Computed values

- (1 0 0) Li2TlAsS4 surface [No. 121], film 16.5 angstroms in thickness: rev-vdW-DF2 calculated smallest direct gap 1.492 eV
- (0 1 0) Ti4CoAl3 surface [No. 8], film 7.5 angstroms in thickness: HISS calculated VBM–CBM gap 0.00 eV
- Mn4SnO8 [No. 12], neutral missing manganese atom (4-fold site), 26-atom supercell: PBEsol+U (remark: not the ground state) net magnetic moment of the simulation cell (spin only) 25 Bohr magnetons, maximum spin magnetic moment on a single atom 4.152 Bohr magnetons
- WV2IrO8 [No. 44], indium on the vanadium site (site 2 of 2), sublattice concentration 1/6: PBEsol near-Fermi-level density of states (DOS, window half-width ≈ 0.4 eV) 0.351 states/eV per atom, DOS spin polarization near E_F 57.50 %, net magnetic moment of the simulation cell (spin only) 5.387 Bohr magnetons, maximum spin magnetic moment on a single atom 1.070 Bohr magnetons
- (0 1 0) Ag3AuS2 surface [No. 72], film 19.0 angstroms in thickness: HSE06 electron affinity 3.33 eV
- Sr2Ca2SbBiO [No. 107], arsenic on the bismuth site, sublattice concentration 1/5: LDA (remark: doubtful: it includes the strain energy of another functional's geometry) energy of substitution -0.55 eV
- CoCu2Al4, (100) film, ~12 Å thick, indexed on the ordered crystal's axes, outermost Al replaced by Mg: PBEsol work function 3.68 eV
- (1 0 0) Sr2MnTeO6 surface [No. 87], film 11.2 angstroms in thickness: r²SCAN (remark: not the ground state) net magnetic moment μ 0.40 μB/atom
- In4AlP4As [I-4m2]: PET-OMat-S (machine-learned potential) B_0 60 GPa
- VCo2NiSi5 [No. 156], arsenic on the silicon site (site 1 of 5), sublattice concentration 1/20: r²SCAN energy of substitution 0.83 eV
- HfTa5C5 [C2/m], neutral N interstitial, 33-atom cell, from the pure elements: r²SCAN formation energy E_f -1.68 eV
- Mg3SeTe2 [Cc], (010) surface, 20.0 Å film: LAK (remark: doubtful: it includes the strain energy of another functional's geometry) specific surface energy 0.47 J m⁻²
- Co2NiPtCu6 [No. 6]: HSE06 (remark: doubtful: the cell isn't fully relaxed) average volume per atom 12.5 Å³/atom
- La2Te3MoO12 [No. 62], bismuth on the tellurium site (6-fold site), sublattice concentration 1/12: PBEsol+SOC net magnetic moment of the simulation cell (spin only) 0.990 Bohr magnetons, maximum spin magnetic moment on a single atom 0.235 Bohr magnetons, max. abs. orbital moment on a single atom 0.006 Bohr magnetons
- delafossite AgAlO2 [No. 166], cobalt on the silver site, sublattice concentration 1/7: PBEsol energy of substitution 0.94 eV
- (1 0 0) CuIn5 surface [No. 140], film 10.4 angstroms in thickness: PBEsol specific surface energy 0.61 J m⁻²
- RuFeAl2 [No. 225], silicon on the aluminum site, sublattice concentration 1/16: r²SCAN (remark: doubtful: the cells may differ in a second way, such as a distortion that only some of them made, so their differences needn't come from the stated change) unit-cell parameter a 5.880 Å, mean distance between the dopant and its 8 nearest neighbours 2.453 Å, volume change per atom 0.478 %
- SnAu2F8 [P-1], sheet, 2 layers: r2SCAN+D3(BJ) CBM effective mass 2.49 m₀
- (1 1 0) W5Ir4Ni surface [No. 123], film 7.7 angstroms in thickness: LDA work function 5.07 eV
- InGa5P3As3 [Pmm2], Sn substituting for As (site 1 of 2), 1 in 6: r2SCAN+D3(BJ)-ATM energy of substitution 1.86 eV
- TaNb14Mo [No. 123], neutral missing niobium atom (site 2 of 5), 32-atom supercell, referenced to the pure elements: r2SCAN+SOC formation energy E_f 2.53 eV
- TaMoN [R3m], (11-20) surface, 5.9 Å film: r²SCAN specific surface energy 2.65 J m⁻²
- LaPtAuAl2, (100) film, ~9 Å thick, indexed on the ordered crystal's axes, outermost Al replaced by Cd: r²SCAN near-Fermi-level density of states (DOS, window half-width ≈ 0.2 eV) 0.616 states/eV per atom
- (10-10) SrAl surface [No. 194], film 11.6 angstroms in thickness: HSE06 calculated VBM–CBM gap 0.00 eV
- BiRhBr6 [No. 5], sheet, 3 monolayers: HSE06+D3 calculated smallest direct gap 2.677 eV
- (0 1 0) CsOsNO3 surface [No. 62], film 10.9 angstroms in thickness: r²SCAN specific surface energy 0.15 J m⁻²
- (11-20) TiAuAl surface [No. 194], film 8.8 angstroms in thickness: HSE12s near-Fermi-level density of states (DOS, window half-width ≈ 0.2 eV) 0.786 states/eV per atom
- La4Sb3O4 [No. 5], neutral missing lanthanum atom (site 2 of 3), 33-atom supercell: PBEsol avg. 1NN radial relaxation around the defect (+ outward, − inward) 0.321 Å, maximum change in position of a host atom 0.753 Å
- Pd3C [No. 167]: BEEF-vdW (remark: doubtful: it includes the strain energy of another functional's geometry) enthalpy of formation 0.19 eV/atom
- (11-20) La2CuSi surface [No. 160], film 8.4 angstroms in thickness: LDA (remark: doubtful: it includes the strain energy of another functional's geometry) specific surface energy 1.15 J m⁻²
- ZrO2 [P42/nmc], Na substituting for Zr, 1 in 8: HSE06 calculated width of the largest electronic gap close to E_F 4.053 eV, calculated energy of the lowest unoccupied state relative to the highest occupied state 0.000 eV, net magnetic moment of the simulation cell (spin only) 3 Bohr magnetons, maximum spin magnetic moment on a single atom 0.345 Bohr magnetons; vs experiment: undoped ZrO2 (tetragonal, P42/nmc): band gap = 5.8 eV
- (1 0 0) FeTi2Si2 surface [No. 127], film 6.0 angstroms in thickness: BEEF-vdW near-Fermi-level density of states (DOS, window half-width ≈ 0.2 eV) 0.824 states/eV per atom, DOS spin polarization near E_F -14.95 %, maximum spin magnetic moment on a single atom 2.000 Bohr magnetons